Simulation summary

Crystal  Symmetry  Functional  Remark  Energy relative to the composition-weighted average of LaIn6 and LaGa6 in their P4/nbm forms [meV atom⁻¹]
LaIn2Ga4 intermetallic  Cmm2, orthorhombic  LDA  doubtful: it includes the strain energy of another functional's geometry  33.30